Calculated properties

Task: estimate the rev-vdW-DF2 on r²SCAN+rVV10 geometries result for one HF molecule in amorphous As₂Se₃ network (remark: not checked against measurements; a learned potential made the glass).
Answer: incorporation energy at the lowest-energy site (relative to the isolated gas species, negative if bound, median of 5 supercells) -0.49 eV